Formula & Space group & Functional & Remark & Result \\
\hline
CaTiW(PO4)3 & #9 & HSE06 hybrid DFT & - & calculated smallest direct gap 1.82 eV \\
Co2MnSe4 & #227 & HSE06 hybrid DFT & - & calculated smallest direct gap 1.95 eV \\
K2LaHoS4 & #10 & r2SCAN+rVV10 & 4f levels left out & calculated smallest direct gap 2.74 eV \\
K3NaCu2F9 & #164 & HSE06 hybrid DFT & - & calculated smallest direct gap 1.08 eV \\
RaVSi2O7 & #139 & HSE06 hybrid DFT & - & calculated smallest direct gap 4.16 eV; calculated band gap in the presence of spin-orbit coupling 4.15 eV \\
CsK4ReO6 & #12 & HSE06 hybrid DFT & - & calculated smallest direct gap 3.78 eV; calculated band gap in the presence of spin-orbit coupling 3.62 eV; calculated direct gap E_g,dir with spin-orbit coupling included 3.72 eV \\
Tl2SrTa2O7 & C2/m & HSE06 hybrid DFT & - & calculated smallest direct gap 3.71 eV; calculated band gap in the presence of spin-orbit coupling 2.79 eV; calculated direct gap E_g,dir with spin-orbit coupling included 3.68 eV \\
CsRhF6 & #148 & HSE06 hybrid DFT & - & calculated smallest direct gap 2.07 eV \\
Ba2CuUS5 & Cmc21 & HSE06 hybrid DFT & - & calculated smallest direct gap 1.16 eV \\
Rb2BaU2S7 & #139 & HSE06 hybrid DFT & - & calculated smallest direct gap 2.03 eV \\
FrTlS4 & #1 & HSE06 hybrid DFT & - & calculated smallest direct gap 2.25 eV; calculated band gap in the presence of spin-orbit coupling 1.95 eV; calculated direct gap E_g,dir with spin-orbit coupling included 2.06 eV \\
BaW(PO4)2 & #12 & HSE06 hybrid DFT & - & calculated smallest direct gap 1.78 eV \\